DFT results

the C54 TiSi2(001) / about 10 Å of melt-quenched TiN / C54 TiSi2(001) junction (the lowest in energy of 3 small samples, listed from the bottom up, close-packed rows parallel, with a the shortest axis and c the longest) was studied in RPBE (remark: the same calculation in r2SCAN missed its lab check; a learned potential made the glass), where its rigid work of separation (at the weakest rigid cut) equals 2.78 J/m², its rigid work of separation (between the lower TiSi2 and the TiN) equals 2.78 J/m² and its rigid work of separation (between the TiN and the upper TiSi2) equals 4.44 J/m².

the bcc W(110) / about 10 Å of melt-quenched W2N / bcc W(110) junction (mean of 3 small samples, listed from the bottom up, close-packed rows parallel) was studied in r2SCAN (remark: this method missed its lab check; a learned potential made the glass; the film has reacted with the leads), where its rigid work of separation (at the weakest rigid cut) equals 5.43 J/m² and its relaxed work of separation (at the weakest rigid cut) equals 3.70 J/m².

Within RPBE, the C54 TiSi2(001) / about 10 Å of melt-quenched TaN / C54 TiSi2(001) junction (the lowest in energy of 3 small samples, listed from the bottom up, close-packed rows parallel, with a the shortest axis and c the longest) (remark: the same calculation in r2SCAN missed its lab check; a learned potential made the glass) is found to have a rigid work of separation (at the weakest rigid cut) of 3.20 J/m², a rigid work of separation (between the lower TiSi2 and the TaN) of 3.64 J/m² and a rigid work of separation (between the TaN and the upper TiSi2) of 3.62 J/m².

Within RPBE, the MnP-type NiSi(010) / about 10 Å of melt-quenched TiN / MnP-type NiSi(010) junction (most stable of 3 small samples, stacking sequence given bottom to top, close-packed rows aligned) (remark: the same calculation in r2SCAN missed its lab check; a learned potential made the glass) is found to have a rigid work of separation (at the weakest rigid cut) of 2.48 J/m², a relaxed work of separation (at the weakest rigid cut) of 1.78 J/m², a rigid work of separation (between the lower NiSi and the TiN) of 2.93 J/m² and a rigid work of separation (between the TiN and the upper NiSi) of 2.48 J/m².

the Mo/MoO3/Mo via interface, bcc (110) on both sides, with ≈4 Å of melt-quenched MoO3 (most stable of 3 small samples, stacking sequence given bottom to top, close-packed rows aligned) was studied in RPBE (remark: the same calculation in r2SCAN missed its lab check; a learned potential made the glass; the film has reacted with the leads), where its rigid work of separation (at the weakest rigid cut) equals 2.10 J/m², its relaxed work of separation (at the weakest rigid cut) equals 0.90 J/m², its rigid work of separation (between the lower Mo and the MoO3) equals 5.71 J/m² and its rigid work of separation (between the MoO3 and the upper Mo) equals 6.06 J/m².

Within PBEsol, about 10 Å of melt-quenched Ta3SiN2 sandwiched between fcc Ir(111) contacts (energy minimum of 3 small configurations, bottom-up stacking, close-packed rows parallel, lead orientations aligned) (remark: the same calculation in r2SCAN missed its lab check; a learned potential made the glass) is found to have a rigid work of separation (at the weakest rigid cut) of 4.28 J/m², a relaxed work of separation (at the weakest rigid cut) of 4.12 J/m², a rigid work of separation (between the lower Ir and the Ta3SiN2) of 5.80 J/m² and a rigid work of separation (between the Ta3SiN2 and the upper Ir) of 6.28 J/m².

the Si-terminated fluorite NiSi2(111) / about 10 Å of melt-quenched TaN / Si-terminated fluorite NiSi2(111) junction (the lowest in energy of 3 small samples, listed from the bottom up, close-packed rows parallel, the two leads twinned) was studied in r2SCAN (remark: this method missed its lab check; a learned potential made the glass), where its rigid work of separation (at the weakest rigid cut) equals 2.64 J/m², its relaxed work of separation (at the weakest rigid cut) equals 2.33 J/m², its rigid work of separation (between the lower NiSi2 and the TaN) equals 3.48 J/m² and its rigid work of separation (between the TaN and the upper NiSi2) equals 3.16 J/m².

Within PBEsol, the CsCl-type IrAl(110) / about 10 Å of melt-quenched TiN / CsCl-type IrAl(110) junction (most stable of 3 small samples, stacking sequence given bottom to top, close-packed rows aligned) (remark: the same calculation in r2SCAN missed its lab check; a learned potential made the glass) is found to have a rigid work of separation (at the weakest rigid cut) of 3.44 J/m², a relaxed work of separation (at the weakest rigid cut) of 2.79 J/m², a rigid work of separation (between the lower IrAl and the TiN) of 4.17 J/m² and a rigid work of separation (between the TiN and the upper IrAl) of 3.44 J/m².